Relaxed structures from a DFT study of Mg on Al's site at the Al core of the 30° Shockley partial in AlP (F-43m)

They can include metastable forms and reference structures, such as a clean host or a free molecule. Learned potentials proposed many of the starting structures, and made any amorphous part.

The defect in the dipole's cell (Al287MgP288, charge +3), relaxed in r2SCAN:
576
Lattice="20.7067 -18.9869 0.9243 19.6401 18.9869 -0.847 0 0 15.4947" pbc="T T T"
P 12.066 9.072 -0.356
Al 14.317 9.857 -0.254
Al 27.741 9.874 -0.308
P 16.6 5.921 -0.193
P 23.321 5.915 -0.151
Al 18.839 6.704 -0.158
Al 25.54 6.718 -0.201
P 18.814 9.074 -0.186
P 25.518 9.078 -0.224
Al 21.051 9.86 -0.178
P 14.34 12.241 -0.247
P 21.053 12.23 -0.159
Al 16.593 13.023 -0.175
Al 23.285 13.019 -0.184
P 21.159 2.752 -0.063
Al 23.376 3.549 -0.075
Al 16.668 3.554 -0.12
P 16.651 15.403 -0.11
P 23.307 15.388 -0.12
Al 18.91 16.204 -0.078
Al 14.698 0.402 0.047
P 12.535 -0.445 0.127
P 19.063 -0.4 0.065
P 25.767 -0.416 0.1
Al 21.287 0.387 0.066
Al 27.949 0.426 0.15
P 23.704 -3.569 0.215
Al 19.193 -2.767 0.172
Al 12.558 -2.817 0.269
Al 25.938 -2.789 0.269
P 28.292 -6.723 0.389
Al 10.361 -6.074 0.438
P 10.398 -3.751 0.444
P 30.567 -3.491 0.419
Al 30.535 -5.904 0.482
P 8.103 -6.761 0.562
Al 5.883 -2.796 0.668
Al 32.872 -2.789 0.72
P 5.931 -0.414 0.8
P 33.195 -0.449 0.934
Al 3.775 0.426 0.896
P 39.79 -0.405 0.978
Al 37.577 0.401 1.013
P 4.088 2.78 1.139
Al 6.366 3.545 1.214
P 6.419 5.917 1.321
Al 33.346 3.682 1.363
P 33.379 6.024 1.425
Mg 31.112 0.605 1.525
Al 8.681 6.671 1.502
P 9.252 -0.593 1.604
P 11.031 2.711 1.607
P 31.129 3.016 1.6
Al 28.878 6.779 1.614
P 28.872 9.128 1.618
Al 10.939 9.873 1.561
Al 13.271 3.541 1.728
P 13.216 5.913 1.654
P 26.672 5.941 1.731
Al 15.463 6.701 1.729
P 15.447 9.076 1.695
Al 17.692 9.86 1.747
Al 24.399 9.863 1.72
P 24.396 12.228 1.738
P 17.799 2.759 1.841
Al 26.701 3.58 1.807
P 19.966 5.915 1.789
Al 22.196 6.705 1.783
P 22.17 9.072 1.757
P 17.707 12.235 1.763
Al 19.95 13.025 1.785
Al 22.24 16.203 1.841
P 24.504 2.754 1.87
Al 20.03 3.547 1.861
P 20 15.399 1.852
P 15.729 -0.398 2.037
P 22.426 -0.411 2.016
Al 11.359 0.382 1.98
Al 17.95 0.395 2.002
Al 24.636 0.389 2.022
P 18.095 -16.216 2.077
Al 20.336 -15.414 2.054
P 20.393 -13.045 2.145
P 20.329 -3.559 2.117
Al 15.855 -2.765 2.136
Al 22.559 -2.779 2.134
P 29.025 -0.439 2.114
Al 22.637 -12.259 2.162
Al 15.968 -12.202 2.196
P 22.653 -9.887 2.198
P 15.953 -9.846 2.233
Al 18.187 -9.07 2.194
Al 24.897 -9.112 2.248
P 18.156 -6.706 2.185
P 24.884 -6.737 2.229
Al 20.389 -5.927 2.176
P 13.637 -3.567 2.227
P 27.086 -3.591 2.23
Al 27.126 -5.964 2.303
Al 13.679 -5.935 2.261
Al 9.225 -2.897 2.295
Al 29.316 -2.778 2.291
P 29.407 -9.924 2.389
Al 11.47 -9.093 2.366
P 11.457 -6.738 2.4
P 31.664 -6.716 2.441
Al 6.982 -5.978 2.509
Al 33.924 -5.964 2.61
P 6.998 -3.616 2.556
Al 7.241 0.393 2.612
P 33.978 -3.58 2.673
Al 36.249 -2.791 2.757
P 2.743 -0.408 2.841
P 36.445 -0.413 2.938
Al 0.537 0.404 2.878
Al 34.265 0.432 2.901
P 7.544 2.712 3.136
P 34.411 2.789 3.252
Al 32.247 6.769 3.383
Al 9.827 3.453 3.48
Al 29.982 3.703 3.524
P 9.819 5.848 3.466
P 30 6.037 3.547
P 12.066 9.069 3.518
Al 12.064 6.678 3.569
P 25.525 9.088 3.649
Al 14.316 9.853 3.622
Al 27.748 9.894 3.566
P 14.34 12.236 3.63
P 14.409 2.752 3.704
P 27.827 2.788 3.748
P 16.595 5.913 3.682
P 23.326 5.919 3.722
Al 18.836 6.701 3.716
Al 25.544 6.725 3.669
P 18.816 9.073 3.687
Al 21.053 9.863 3.695
P 21.065 12.237 3.714
Al 16.591 13.018 3.7
Al 23.3 13.031 3.689
P 21.164 2.755 3.811
Al 16.656 3.542 3.758
Al 23.379 3.553 3.796
P 16.646 15.396 3.765
P 23.356 15.407 3.751
Al 18.899 16.198 3.798
P 19.094 -0.404 3.936
Al 14.542 0.393 3.94
Al 21.307 0.39 3.94
P 21.433 -16.212 3.985
Al 17.006 -15.399 4.027
Al 23.685 -15.417 4.007
Al 19.205 -2.771 4.047
P 12.282 -0.409 4.046
P 25.739 -0.418 4.001
Al 27.914 0.428 3.966
P 17.05 -13.031 4.118
P 23.751 -13.047 4.102
Al 19.288 -12.242 4.09
P 19.293 -9.872 4.128
Al 21.533 -9.091 4.132
P 21.512 -6.719 4.121
Al 17.037 -5.926 4.125
P 16.983 -3.56 4.069
P 23.698 -3.571 4.091
Al 12.494 -2.772 4.147
Al 25.932 -2.79 4.134
Al 26.003 -12.268 4.173
P 26.031 -9.89 4.197
Al 14.833 -9.078 4.183
P 14.809 -6.717 4.182
Al 23.751 -5.945 4.152
P 12.605 -9.872 4.27
Al 28.281 -9.116 4.304
P 28.288 -6.724 4.261
Al 10.307 -5.91 4.321
P 10.259 -3.507 4.333
P 30.546 -3.502 4.271
P 8.096 -6.733 4.437
Al 30.532 -5.913 4.351
Al 5.958 -2.793 4.537
Al 32.827 -2.797 4.588
P 6.222 -0.417 4.628
Al 3.957 0.393 4.744
P 33.063 -0.394 4.821
P 39.749 -0.412 4.862
Al 37.554 0.41 4.893
P 4.119 2.761 5.005
Al 6.385 3.534 5.071
Al 33.369 3.652 5.218
P 6.428 5.91 5.184
P 33.361 5.995 5.302
Al 31.085 0.646 5.354
Al 8.685 6.671 5.369
Al 10.941 9.875 5.433
P 10.988 2.681 5.507
P 31.123 2.934 5.458
P 13.205 5.895 5.531
Al 28.871 6.785 5.489
P 28.87 9.132 5.492
Al 13.248 3.517 5.612
P 26.667 5.945 5.607
Al 15.455 6.691 5.604
P 15.445 9.068 5.569
P 22.169 9.07 5.63
Al 17.691 9.856 5.62
Al 24.397 9.859 5.594
P 17.709 12.233 5.635
P 24.392 12.223 5.616
P 17.803 2.759 5.711
P 24.5 2.757 5.746
Al 20.032 3.548 5.733
Al 26.694 3.586 5.669
P 19.967 5.915 5.661
Al 22.196 6.704 5.655
Al 19.952 13.024 5.655
P 20.005 15.399 5.718
Al 22.245 16.208 5.7
P 15.744 -0.404 5.849
Al 17.958 0.394 5.845
Al 20.331 -15.409 5.929
P 22.416 -0.411 5.906
P 29.125 -0.394 5.95
Al 24.621 0.393 5.91
P 18.087 -16.21 5.951
P 20.392 -13.039 6.019
Al 22.635 -12.248 6.037
P 20.328 -3.561 5.998
Al 15.855 -2.77 5.993
Al 22.557 -2.78 6.011
Al 15.958 -12.218 6.069
P 15.946 -9.858 6.113
P 22.656 -9.877 6.071
Al 18.181 -9.077 6.07
Al 24.902 -9.101 6.123
P 18.152 -6.711 6.065
P 24.895 -6.723 6.103
Al 13.682 -5.941 6.117
Al 20.387 -5.93 6.053
P 13.638 -3.576 6.059
P 27.108 -3.558 6.101
Al 11.241 0.372 6.065
Al 11.47 -9.098 6.205
P 11.458 -6.745 6.204
Al 27.139 -5.946 6.175
Al 29.354 -2.785 6.161
P 29.409 -9.923 6.261
P 31.664 -6.713 6.313
Al 6.978 -5.988 6.397
Al 9.198 -2.892 6.396
Al 33.923 -5.955 6.478
P 6.977 -3.63 6.47
P 33.969 -3.561 6.535
Al 36.248 -2.793 6.628
P 2.765 -0.4 6.648
Al 0.551 0.405 6.712
Al 7.121 0.415 6.699
P 36.411 -0.411 6.806
Al 34.236 0.454 6.81
P 7.507 2.749 7.031
P 9.209 -0.585 7.075
P 34.406 2.798 7.134
P 9.812 5.863 7.342
Al 32.246 6.785 7.258
Al 9.804 3.473 7.368
Al 29.976 3.68 7.417
P 30.01 6.016 7.406
Al 12.062 6.683 7.443
P 12.066 9.073 7.391
Al 27.739 9.876 7.444
Al 25.536 6.72 7.546
P 25.517 9.079 7.525
Al 14.317 9.858 7.492
P 14.34 12.245 7.498
P 14.433 2.755 7.574
P 27.821 2.794 7.618
Al 16.667 3.554 7.628
P 16.601 5.92 7.554
P 23.319 5.917 7.598
Al 18.839 6.703 7.589
P 18.815 9.073 7.561
Al 21.051 9.859 7.568
P 21.055 12.229 7.587
Al 16.595 13.022 7.571
Al 23.286 13.018 7.563
P 16.653 15.403 7.635
P 23.309 15.388 7.626
P 21.158 2.753 7.687
Al 23.374 3.552 7.673
Al 18.912 16.203 7.668
P 19.06 -0.401 7.817
Al 14.697 0.402 7.795
Al 21.282 0.387 7.821
Al 27.958 0.45 7.846
P 21.44 -16.212 7.851
Al 17.011 -15.396 7.904
Al 23.694 -15.417 7.868
P 16.965 -3.554 7.945
Al 19.192 -2.768 7.921
P 12.535 -0.445 7.875
P 25.785 -0.414 7.858
P 17.048 -13.032 7.993
P 23.755 -13.046 7.966
Al 26.009 -12.275 8.04
Al 19.288 -12.241 7.964
P 19.295 -9.873 8.002
Al 21.535 -9.089 8.007
P 21.518 -6.718 7.995
Al 17.026 -5.922 8
Al 23.757 -5.94 8.027
P 23.709 -3.565 7.964
Al 12.558 -2.818 8.017
Al 25.944 -2.788 8.011
P 26.033 -9.894 8.068
P 12.586 -9.847 8.142
Al 14.824 -9.072 8.057
P 14.793 -6.708 8.058
P 28.29 -6.72 8.135
Al 28.283 -9.116 8.177
Al 10.36 -6.074 8.187
Al 30.535 -5.916 8.226
P 10.397 -3.752 8.193
P 30.553 -3.5 8.151
P 8.102 -6.76 8.312
Al 5.884 -2.795 8.415
Al 32.834 -2.8 8.469
P 5.934 -0.413 8.546
Al 3.78 0.427 8.641
P 33.063 -0.397 8.715
P 39.778 -0.404 8.724
Al 37.565 0.406 8.757
P 4.09 2.781 8.886
Al 6.368 3.546 8.961
Al 33.369 3.662 9.103
P 6.421 5.918 9.068
P 33.362 6.001 9.172
Al 8.682 6.672 9.25
Al 31.102 0.647 9.282
P 31.126 2.934 9.344
Al 10.941 9.874 9.308
P 9.253 -0.593 9.351
P 11.032 2.711 9.355
P 13.216 5.913 9.401
Al 28.879 6.769 9.361
P 15.448 9.075 9.44
P 28.874 9.119 9.365
Al 13.271 3.541 9.475
P 19.964 5.916 9.537
P 26.67 5.943 9.479
Al 15.463 6.7 9.476
Al 22.193 6.706 9.532
P 22.169 9.073 9.505
Al 17.693 9.859 9.493
Al 24.397 9.863 9.469
P 17.709 12.235 9.508
P 24.395 12.229 9.486
Al 19.951 13.024 9.531
P 17.798 2.759 9.589
P 24.504 2.755 9.618
Al 20.028 3.548 9.61
Al 26.695 3.586 9.555
P 20.003 15.399 9.596
Al 22.243 16.204 9.586
Al 11.36 0.383 9.728
P 18.091 -16.213 9.823
Al 20.337 -15.411 9.8
P 15.726 -0.399 9.786
P 22.437 -0.409 9.766
P 29.131 -0.393 9.83
Al 17.946 0.395 9.751
Al 24.648 0.393 9.774
P 20.393 -13.041 9.892
Al 22.639 -12.255 9.909
Al 15.96 -12.215 9.944
P 22.658 -9.881 9.945
Al 18.182 -9.076 9.941
P 18.155 -6.71 9.933
Al 20.389 -5.928 9.924
P 20.332 -3.559 9.865
Al 15.854 -2.766 9.884
Al 22.563 -2.778 9.883
P 15.946 -9.857 9.98
Al 24.903 -9.102 9.995
P 24.897 -6.722 9.976
Al 13.678 -5.937 10.008
P 13.636 -3.569 9.975
P 27.112 -3.557 9.979
Al 9.225 -2.896 10.042
Al 29.358 -2.787 10.044
P 29.408 -9.922 10.137
Al 11.47 -9.097 10.113
P 11.456 -6.742 10.147
Al 27.141 -5.945 10.052
P 31.666 -6.713 10.189
Al 6.98 -5.975 10.257
P 6.998 -3.613 10.304
Al 33.926 -5.958 10.352
P 33.974 -3.564 10.41
Al 7.242 0.393 10.359
Al 36.252 -2.792 10.501
P 2.748 -0.408 10.583
Al 0.544 0.406 10.616
P 36.421 -0.409 10.671
Al 34.248 0.459 10.697
P 7.545 2.713 10.883
P 34.408 2.805 11.013
Al 32.252 6.765 11.139
Al 9.827 3.453 11.227
P 9.82 5.848 11.214
Al 29.978 3.676 11.313
P 30.011 6.01 11.282
Al 12.064 6.679 11.317
P 12.066 9.07 11.266
Al 27.746 9.896 11.309
P 16.594 5.914 11.429
Al 25.541 6.725 11.42
P 18.815 9.074 11.435
P 25.524 9.088 11.397
Al 14.317 9.853 11.365
Al 21.052 9.864 11.443
P 14.341 12.236 11.37
Al 16.593 13.018 11.444
Al 23.299 13.032 11.437
P 14.408 2.752 11.451
P 27.823 2.79 11.498
Al 16.655 3.543 11.505
Al 23.379 3.555 11.546
P 23.324 5.92 11.469
Al 18.834 6.702 11.465
P 21.064 12.238 11.461
P 16.649 15.397 11.507
P 23.355 15.408 11.499
Al 18.902 16.198 11.54
P 21.164 2.756 11.557
P 21.435 -16.21 11.73
P 19.095 -0.404 11.682
P 25.789 -0.413 11.734
Al 14.541 0.393 11.688
Al 21.307 0.391 11.686
Al 27.965 0.447 11.741
Al 17.013 -15.392 11.778
Al 23.687 -15.415 11.753
P 23.752 -13.044 11.848
Al 19.289 -12.239 11.837
P 16.983 -3.561 11.816
P 23.709 -3.564 11.839
Al 19.205 -2.771 11.793
P 12.281 -0.409 11.793
P 17.048 -13.027 11.867
Al 26.004 -12.266 11.92
P 19.294 -9.87 11.875
P 26.033 -9.887 11.944
Al 14.833 -9.081 11.931
Al 21.535 -9.088 11.879
P 14.809 -6.72 11.928
P 21.517 -6.716 11.868
Al 17.036 -5.928 11.872
Al 23.757 -5.94 11.901
Al 12.493 -2.773 11.895
Al 25.946 -2.787 11.891
P 12.604 -9.877 12.016
P 28.292 -6.717 12.01
P 30.558 -3.497 12.03
Al 28.283 -9.111 12.051
Al 10.306 -5.91 12.067
Al 30.537 -5.913 12.102
P 10.258 -3.508 12.08
P 8.095 -6.731 12.182
Al 5.957 -2.791 12.285
Al 32.841 -2.797 12.347
P 6.222 -0.416 12.375
Al 3.957 0.393 12.49
P 33.078 -0.397 12.593
P 39.761 -0.411 12.594
Al 37.57 0.414 12.622
P 4.119 2.762 12.751
Al 6.385 3.534 12.817
P 6.428 5.911 12.93
Al 33.373 3.658 12.995
P 33.363 6.001 13.059
Al 8.685 6.672 13.116
Al 31.126 0.648 13.205
P 31.129 2.938 13.236
Al 28.871 6.785 13.226
P 28.87 9.131 13.228
Al 10.94 9.876 13.182
P 10.987 2.681 13.255
P 13.204 5.895 13.279
P 15.444 9.069 13.315
Al 24.397 9.86 13.341
Al 13.247 3.517 13.359
Al 26.698 3.581 13.44
P 19.967 5.915 13.408
P 26.669 5.941 13.351
Al 15.454 6.692 13.351
Al 22.196 6.704 13.404
P 22.169 9.071 13.378
Al 17.69 9.857 13.367
P 17.707 12.234 13.383
P 24.391 12.224 13.364
Al 19.95 13.025 13.403
Al 22.243 16.208 13.448
P 17.803 2.759 13.458
P 24.503 2.755 13.491
Al 20.032 3.548 13.48
P 20.003 15.401 13.465
P 15.744 -0.404 13.595
P 22.426 -0.41 13.641
Al 17.958 0.395 13.591
Al 24.635 0.392 13.646
P 18.09 -16.206 13.697
Al 20.334 -15.406 13.675
P 20.33 -3.56 13.744
Al 15.855 -2.77 13.74
P 29.141 -0.389 13.722
P 20.394 -13.037 13.765
Al 15.96 -12.215 13.823
Al 22.637 -12.247 13.783
P 22.658 -9.875 13.818
Al 18.182 -9.076 13.818
P 18.153 -6.709 13.812
Al 20.388 -5.929 13.8
P 13.638 -3.576 13.805
Al 22.56 -2.779 13.758
Al 11.24 0.372 13.812
P 15.947 -9.856 13.861
Al 24.904 -9.099 13.871
P 11.459 -6.745 13.949
P 24.898 -6.721 13.851
Al 13.682 -5.941 13.864
Al 27.143 -5.942 13.928
P 27.117 -3.555 13.856
Al 29.366 -2.782 13.931
P 29.409 -9.923 14.007
Al 11.47 -9.098 13.951
P 31.665 -6.713 14.065
Al 6.977 -5.988 14.144
Al 9.198 -2.892 14.144
Al 33.928 -5.964 14.222
P 6.976 -3.629 14.217
P 33.983 -3.581 14.277
Al 36.255 -2.791 14.374
P 2.765 -0.4 14.393
Al 7.119 0.415 14.448
P 36.467 -0.413 14.531
Al 0.551 0.405 14.456
Al 34.295 0.438 14.58
P 9.208 -0.584 14.823
P 7.506 2.749 14.779
P 34.415 2.795 14.897
Al 32.242 6.793 15.015
Al 9.803 3.473 15.115
P 9.812 5.862 15.089
P 30 6.044 15.142
Al 29.983 3.709 15.211
Al 12.061 6.683 15.19
P 14.433 2.755 15.321
P 27.83 2.782 15.371
P 21.439 -16.212 15.597
Al 23.693 -15.418 15.615
Al 17.009 -15.396 15.656
P 17.054 -13.029 15.742
P 23.755 -13.047 15.713
Al 19.291 -12.24 15.712
P 19.297 -9.872 15.749
P 21.516 -6.719 15.741
Al 17.027 -5.92 15.746
P 16.966 -3.552 15.691
Al 26.009 -12.277 15.787
P 26.034 -9.896 15.815
Al 14.825 -9.067 15.806
Al 21.535 -9.09 15.754
P 14.795 -6.704 15.805
Al 23.754 -5.943 15.774
P 12.587 -9.839 15.89
Al 28.284 -9.116 15.924
